Simulation summary

formula  case  method  remark  result
a-InGaZnO4 (cooling rate 3 K/ps)  In atom (with a share of the trapped electrons; neighbours O at 2.24, 2.29 and 2.39 Å; nearest metal Zn at 3.03 Å; 4.14 Å from the defect) at interstitial H (charge -1; as a hydroxyl; nearest metals Ga at 2.4 Å, Ga at 2.4 Å, Zn at 2.6 Å, Ga at 3.2 Å and Ga at 3.3 Å)  r2SCAN ΔSCF  not checked against measurements; a learned potential made the glass; it may ionize in a larger cell; metals trap two of the electrons, and in HSE06 such forms are almost never as stable as charge +1; without the cell's charged background, about 0.2 eV higher per unit of positive charge  In 3d core-level binding energy shift relative to the In average in the defect-free film -0.82 eV
model 2 of the amorphous SiO2/amorphous InGaZnO4 heterostructure  In atom (bonded to 6 O at 2.11 to 2.48 Å; 3.6 Å from the defect's centre; 0.3 Å into the amorphous InGaZnO4 from the interface) at an O vacancy with added H (charge +3; 0.6 Å into the amorphous InGaZnO4 from the interface) in a stack  r2SCAN ΔSCF on HSE06 geometries  atoms' shifts narrowly missed their lab check; one small model of the interface; includes a wider rearrangement of the stack; atoms move off their sites; the passivant doesn't stay bonded at the defect  XPS binding-energy shift of In 3d from the same atom's defect-free value 1.14 eV
amorphous In-Zn-O with In:Zn = 1:1  In atom (neighbours O at 2.08, 2.11, 2.27, 2.28, 2.28 and 2.39 Å; nearest metal Zn at 3.12 Å; 3.11 Å from the defect) at interstitial H (charge +1; as a hydroxyl; nearest metals Zn at 2.5 Å, In at 2.6 Å, In at 2.6 Å, In at 2.7 Å and In at 3.1 Å)  LAK ΔSCF on r2SCAN geometries  not checked against measurements; a learned potential made the glass; includes a lasting rearrangement of the glass; without the cell's charged background, about 0.2 eV higher per unit of positive charge  In 3d core-level binding energy shift relative to the In average in the defect-free film 0.32 eV
amorphous In-Zn-O with In:Zn = 5:1  In atom (with a share of the trapped electrons; neighbours O at 2.06, 2.08, 2.19 and 2.52 Å; nearest metal In at 2.77 Å; 2.0 Å from the defect) at an O vacancy holding one H (charge -1; as H on metal; the missing O was bonded to 4 In; nearest metals In at 1.9 Å, In at 2.0 Å, In at 2.3 Å, In at 2.9 Å and Zn at 3.7 Å)  HSE06 ΔSCF on r2SCAN geometries  not checked against measurements; a learned potential made the glass; it may ionize in a larger cell; metals trap two of the electrons, and in HSE06 such forms are almost never as stable as charge +1; without the cell's charged background, about 0.2 eV higher per unit of positive charge  In 3d core-level binding energy shift relative to the In average in the defect-free film -0.77 eV
a-InGaZnO (In:Ga:Zn = 2:1:3)  metal atom (of those within 4 Å) whose 1s level changes most at interstitial H (charge +1)  HSE06 ΔSCF on r2SCAN geometries  not checked against measurements; a learned potential made the glass; without the cell's charged background, about 0.2 eV higher per unit of positive charge; some sites include a lasting rearrangement of the glass  average In 3d chemical shift for indium bonded to 5 O (6 sites, relative to the mean indium binding energy in the defect-free film) 0.32 eV; average In 3d chemical shift for indium bonded to 6 O (5 sites, relative to the mean indium binding energy in the defect-free film) 0.04 eV
amorphous In-Ga oxide (In:Ga = 2:1)  In atom (with a share of the trapped electrons; neighbours O at 2.17, 2.20, 2.23 and 2.44 Å; nearest metal In at 2.83 Å; 1.68 Å from the defect) at an O vacancy (charge 0; the missing O was bonded to 2 In and 1 Ga; nearest metals In at 1.7 Å, In at 1.9 Å, Ga at 2.0 Å, In at 3.6 Å and In at 3.8 Å)  r2SCAN ΔSCF  not checked against measurements; a learned potential made the glass  In 3d core-level binding energy shift relative to the In average in the defect-free film -0.37 eV
amorphous In-Ga-Zn oxide (In:Ga:Zn = 1:4:1)  In atom (with a share of the trapped electrons; neighbours O at 2.07, 2.10, 2.11 and 2.21 Å; nearest metal Ga at 2.61 Å; 4.79 Å from the defect) at interstitial H (charge -1; as a hydroxyl; nearest metals Ga at 2.5 Å, Ga at 2.6 Å, In at 2.8 Å, Ga at 2.8 Å and Ga at 3.6 Å)  r2SCAN ΔSCF  not checked against measurements; a learned potential made the glass; metals trap two of the electrons, and in HSE06 such forms are almost never as stable as charge +1; without the cell's charged background, about 0.2 eV higher per unit of positive charge  In 3d core-level binding energy shift relative to the In average in the defect-free film -0.16 eV
amorphous In-Ga-O with In:Ga = 1:1  In atom (with a share of the trapped electrons; neighbours O at 2.09, 2.11 and 2.14 Å; nearest metal In at 2.76 Å; 1.99 Å from the defect) at an O vacancy with one H 3.4 Å away (charge -1; as H on metal; the missing O was bonded to 3 In and 1 Ga; the metals nearest to the vacant site are In at 1.5 Å, In at 2.0 Å, Ga at 2.2 Å, In at 3.3 Å and Ga at 3.6 Å)  LAK ΔSCF on r2SCAN geometries  not checked against measurements; a learned potential made the glass; metals trap two of the electrons, and in HSE06 such forms are almost never as stable as charge +1; without the cell's charged background, about 0.2 eV higher per unit of positive charge  In 3d core-level binding energy shift relative to the In average in the defect-free film -0.29 eV